Zn₂Hg₂SeTe₃ (No. 156), (11-20) surface plane, 4.4 Å thick film by DFT-r2SCAN -> E_vac − E_VBM 5.7 eV
baddeleyite-type scandium oxide fluoride, (0 1 0) surface plane, 7.7 Å thick film by DFT (LDA) -> E_vac − E_VBM 4.2 eV
Zn₄MgSe₄Te (No. 44), (0 1 0) surface plane, 4.1 Å thick film by DFT-HSE06 -> E_vac − E_VBM 6.0 eV
CrInS₃, two-dimensional crystal by DFT-r2SCAN -> E_vac − E_VBM 6.6 eV
CdS (cadmium monosulfide) (No. 59), (0 1 0) surface plane, 12.7 Å thick film by DFT-HSE06 -> E_vac − E_VBM 6.5 eV [experiment: CdS (phase not stated): ionisation energy 7.26 eV (photothreshold)]
La2NiZnO6 (R-3), (11-20) surface, 8.2 Å film by DFT (LDA) -> E_vac − E_VBM 6.3 eV
Mo₃S₂Se₄ (No. 8), two-dimensional crystal, 2-layer by rVV10 (remark: doubtful) -> E_vac − E_VBM 4.9 eV
Sc₂CS (No. 194), (11-20) surface plane, 3.4 Å thick film by r²SCAN+rVV10 -> E_vac − E_VBM 4.3 eV
WZn₂O₄ (No. 15), (0 0 1) surface plane, 6.5 Å thick film by HISS (remark: doubtful: the cells may differ in a second way, such as a distortion that only some of them made, so their differences needn't come from the stated change) -> E_vac − E_VBM 5.6 eV
GaIn₃P₂Sb₂ (No. 160), (11-20) surface plane, 6.5 Å thick film by DFT (LDA) -> E_vac − E_VBM 5.1 eV
La₂GeI₂, two-dimensional crystal by DFT (LDA) -> E_vac − E_VBM 5.1 eV
Hg3ZnTe4 (R3m), (11-20) surface, 11.3 Å film by DFT-r2SCAN -> E_vac − E_VBM 5.2 eV
delafossite CuScO₂ (No. 166), (11-20) surface plane, 6.4 Å thick film by DFT-PBEsol -> E_vac − E_VBM 4.4 eV
InP (indium monophosphide), (100)-oriented film, around 14 angstroms thick, outermost phosphorus swapped out for nitrogen by DFT-r2SCAN -> E_vac − E_VBM 5.0 eV
Sb₄Se₃Te₃ (No. 8), two-dimensional crystal, 2-layer by DFT (LDA) (remark: doubtful) -> E_vac − E_VBM 5.3 eV
Al2GeS (I-42d), (110) surface, 3.9 Å film by DFT-HSE06 -> E_vac − E_VBM 5.5 eV
In2BSb3 (I-4m2), (100) surface, 4.2 Å film by DFT-HSE06 -> E_vac − E_VBM 4.5 eV
FeLiCl₄ (No. 82), (1 0 0) surface plane, 8.4 Å thick film by DFT-HSE06 -> E_vac − E_VBM 8.9 eV
MgSnSi2O6 (R3), sheet, 3 layers by PBEsol+D3(BJ) (remark: doubtful) -> E_vac − E_VBM 2.7 eV
Na₂KP (No. 59), (1 0 0) surface plane, 14.7 Å thick film by TASK -> E_vac − E_VBM 2.8 eV
MgTe (magnesium telluride) (No. 166), two-dimensional crystal, number of layers: 1 by HSE12 -> E_vac − E_VBM 6.7 eV
AuRb₃I₂ (No. 139), (1 0 0) surface plane, 5.1 Å thick film by r²SCAN+D4 -> E_vac − E_VBM 5.2 eV
BiAs₃Se₆ (No. 11), (0 1 0) surface plane, 7.7 Å thick film by TASK -> E_vac − E_VBM 5.4 eV
CaCs₂I₄ (No. 139), (1 0 0) surface plane, 12.1 Å thick film by DFT-HSE06 -> E_vac − E_VBM 6.2 eV